| Compound | Symmetry | Theory | Harmonic mean of the directional hole effective masses [mₑ] |
|---|---|---|---|
| Ca$_2$PbO$_4$ | Pbam | GGA-PBE | 1.891 |
| Ga$_2$AlPAs$_2$ | C2 | WC | 0.176 |